First-principles data

Crystal & Symmetry & Method & Remark & Result \\
\hline
Ba$_2$SrTaO$_6$ & P2$_1$/c & r2SCAN meta-GGA & - & bulk modulus K 103 GPa \\
CaTmCuSe$_2$S & Cmcm & r2SCAN meta-GGA & 4f levels left out & E above hull 0.0 meV atom⁻¹; theoretical density 5.94 g/cm3 \\
BiInWO$_6$ & P-31c & r2SCAN meta-GGA & - & magnitude of the O quadrupole coupling constant 2.22 MHz; max. NQR freq. (O) 0.620 MHz \\
Ba$_4$Re$_6$O$_{19}$ & I23 & r2SCAN meta-GGA & - & EFG V$_{zz}$ (Ba) 1.32 ×10²¹ V/m²; Ba quadrupolar asymmetry parameter η$_Q$ 0.00; magnitude of the Ba quadrupole coupling constant 7.54 MHz; max. NQR freq. (Ba) 3.77 MHz; EFG V$_{zz}$ (Re) 2.52 ×10²¹ V/m²; Re quadrupolar asymmetry parameter η$_Q$ 0.86 \\
Sn$_4$AsSe$_6$ & Cc & r²SCAN+rVV10 & - & number of electrons in occupied 4p states per Se atom 4.4; selenium 4p band centre (filled states only, Fermi level at zero) -2.92 eV \\
Ag$_3$Rh(PO$_4$)$_2$ & C2/m & r2SCAN meta-GGA & - & CBM effective mass 0.63 m_0 \\
C$_{11}$H$_{13}$BrN$_2$O$_2$ & P2$_1$ & r²SCAN+rVV10 shifted to the HSE06 gap & - & refractive index along the c axis at 589 nm 1.68; n (E ∥ b, λ = 589 nm) 1.80; index of refraction for 589 nm light polarized perpendicular to the bc-plane 1.95 \\
La$_5$Sb$_4$S & Immm & r²SCAN+rVV10 & - & bare Drude plasma energy 2.69 eV; minimum Drude plasma frequency over polarization directions 2.42 eV; lowest-energy plasmon 0.81 eV; above-plasmon transparency window width 0.16 eV; solar absorptance of an opaque sample 65 %; daylight transmittance of a 10 nm film 42 % \\